DFT results

RbKCd2Sb2 [P-3m1] was studied in BEEF-vdW, where its E_f equals -0.41 eV atom⁻¹.